Within r2SCAN meta-GGA, a (100)-oriented surface of zirconium titanium nitride ZrTiN (space group No. 31) (6.4 Å thin film) is found to have a theoretical band gap of 0.00 eV.

Within DFT (PBEsol), the point defect Ge_Si in fluorite-type cobalt disilicide (doped with 25% germanium) is found to have a lattice constant a of 5.373 Å, a mean distance from the doped site to its 4 nearest neighbours of 2.350 Å and a change in volume per atom of 3.620 %.

Within DFT-LDA, the neutral point defect Te_Bi in a sheet of ordered BiSbSe0.5Te2.5 (cell size N_atoms = 20) (remark: doubtful) is found to have a work function of 4.79 eV.

A thin (110)-oriented layer of NaBi intermetallic (roughly 14 Å in thickness, a {100} face of the cubic parent, outermost sodium substituted with potassium) was studied in DFT (PBEsol), where its work function equals 2.13 eV.

A (001)-oriented surface of sodium bismuth oxide NaBiO2 (space group No. 15) (4.8 Å thin film) was studied in revPBE, where its electron affinity equals 2.19 eV.

Within r2SCAN meta-GGA, a (100)-oriented surface of ordered KCl0.6Br0.4 (space group No. 12) (6.6 Å thin film) is found to have a surface energy of 0.44 J/m².

Within revPBE+D3(BJ), the neutral point defect V_Rb in Cs2Rb intermetallic (space group No. 69) (Rb-rich environment, 27 atoms per supercell) (remark: doubtful: it includes the strain energy of another functional's geometry) is found to have a formation energy of 0.32 eV.

Within DFT (PBEsol), the point defect Zr_Hf in ordered SrHf0.5Ti0.5O3 (space group No. 87) (1 out of 4) is found to have a lattice constant a of 5.605 Å, a lattice constant c of 8.052 Å, a mean distance from the doped site to its 6 nearest neighbours of 2.074 Å and a change in volume per atom of 0.296 %.

Within DFT (PBEsol), YScAl2N4 (space group R-3m) is found to have a lowest optical phonon at the zone centre (negative if imaginary) of 110.2 cm⁻¹.

Within AM05, a (100)-oriented surface of titanium tin oxide TiSnO4 (space group No. 119) (5.8 Å thin film) is found to have a theoretical smallest direct gap of 2.250 eV.

The neutral point defect V_S in a sheet of SSeW (cell size N_atoms = 36) was studied in HSE06@PBE (remark: doubtful), where its electron affinity equals 4.14 eV.

Within PBE+rVV10L, the neutral point defect V_Mo in ordered W0.5Mo0.5S2 (space group No. 187) (24-atom supercell, elemental reference states) (remark: doubtful: it includes the strain energy of another functional's geometry) is found to have a formation energy of 6.73 eV.

The point defect Bi_Ta in a sheet of tantalum tin sulfide TaSnS4 (1 out of 6) was studied in r2SCAN meta-GGA, where its lattice constant a equals 3.634 Å, its lattice constant b equals 6.461 Å, its height between the outermost atoms equals 3.232 Å, its mean distance from the doped site to its 6 nearest neighbours equals 2.768 Å and its change in area per atom equals 1.810 %.

Within DFT (PBEsol), the barium strontium rhodium oxide BaSrRhO4 (space group No. 107) is found to have a lattice constant a of 3.919 Å, a lattice constant c of 12.85 Å, a density of 6.594 g/cm³, a mean distance to the nearest neighbour of 2.146 Å and a mean distance from Rh to its 6 nearest neighbours of 1.989 Å.

Experimentally, ZnS (phase not stated) has an electron affinity of 3.9 eV (300 K). Within HSE06@PBE, a (11-20)-oriented surface of wurtzite zinc sulfide (7.7 Å thin film) is found to have an electron affinity of 3.29 eV.

Within PBE+D3(BJ), a sheet of InGaSSe (space group R3m) (4 layers) (remark: doubtful) is found to have an ionization potential of 6.13 eV.